Simulation summary

compound & space group & case & theory & result \\
\hline
Zr2TiAu & P4/mmm & -0.8% biaxial strain in the (100) plane & MS2 & electronic density of states near the Fermi level (within about 0.2 eV) 0.886 states/eV per atom; average Fermi velocity 2.571 10⁵ m/s \\
ZrVIr & Imma & - & DFT-LDA & electronic density of states near the Fermi level (within about 0.2 eV) 0.783 states/eV per atom \\
Zr$_3$AlC$_2$N$_2$ & P3m1 & same cell size and shape as Nb$_3$AlC$_2$N$_2$ & AM05 & electronic density of states near the Fermi level (within about 0.2 eV) 0.454 states/eV per atom \\
Ag$_2$CuSn & Pmmm & - & BEEF-vdW & electronic density of states near the Fermi level (within about 0.2 eV) 0.320 states/eV per atom; average Fermi velocity 10.90 10⁵ m/s \\
SrAlZn2Si2 & P-3m1 & on the lattice of SrMgZn2Si2 & DFT (PBEsol) & electronic density of states near the Fermi level (within about 0.2 eV) 0.288 states/eV per atom; free-carrier plasma energy averaged over all directions 5.948 eV; basal-plane Drude plasma energy ħω_p 7.073 eV; free-carrier plasma energy in the c direction 2.468 eV; product of resistivity and electron mean free path, averaged over directions 15.53 10⁻¹⁶ Ω m²; in-plane ρλ product 11.43 10⁻¹⁶ Ω m² \\
Mg$_2$NiPd & Fm$\bar{3}$m & - & DFT (PBEsol) & electronic density of states near the Fermi level (within about 0.2 eV) 0.520 states/eV per atom; average Fermi velocity 5.750 10⁵ m/s; free-carrier plasma energy averaged over all directions 6.581 eV; product of resistivity and electron mean free path, averaged over directions 7.995 10⁻¹⁶ Ω m² \\
BaAsSi & P$\bar{6}$m2 & - & HSE06 hybrid DFT & electronic density of states near the Fermi level (within about 0.2 eV) 0.342 states/eV per atom; average Fermi velocity 8.353 10⁵ m/s \\
La2PdSi & Amm2 & on the lattice of La2CuSi & N12 & electronic density of states near the Fermi level (within about 0.2 eV) 0.888 states/eV per atom; average Fermi velocity 2.023 10⁵ m/s \\